Simulation summary

| Formula | Symmetry | System | Method | VBM depth below vacuum [eV] |
|---|---|---|---|---|
| InGa2AlO6 | C2/c | (100) surface, 9.3 Å film | HSE06 hybrid DFT | 8.2 |
| GeBi2Se4 | R-3m | 2D sheet, 1-layer | HSE06 hybrid DFT | 6.1 |
| KTlS | P2_1/m | (100) surface, 11.1 Å slab | r2SCAN meta-GGA | 3.5 |
| TlAsSe3 | P2_1 | (100) surface, 19.1 Å slab | DFT-LDA | 4.9 |
| RbMgRhCl6 | P312 | (11-20) surface, 9.4 Å film | r2SCAN meta-GGA | 6.9 |
| MgMn2O8 | - | 2D sheet | HISS | 10.0 |
| SrSn2Te3 | C2/m | (010) surface, 13.7 Å slab | r²SCAN+SOC | 5.0 |
| AlGeP | P3m1 | (11-20) surface, 7.8 Å slab | HSEsol | 5.5 |
| RaBe2P2 | I4/mmm | (100) surface, 11.3 Å slab | r2SCAN meta-GGA | 3.9 |
| AgZnPO4 | I-4 | (100) surface, 12.8 Å slab | DFT-LDA | 7.2 |
| AgF2 | Pbcn | (010) surface, 5.3 Å slab | HISS+SOC | 8.4 |
| HfZrTi2Se8 | C2/m | sheet, 2 layers | r²SCAN+rVV10 | 5.6 |